DFT results

compound	space group	system	functional	workfunction [eV]
hexagonal LaNi₂Al₃ (20-21)	#191	spin-restricted	r²SCAN	3.63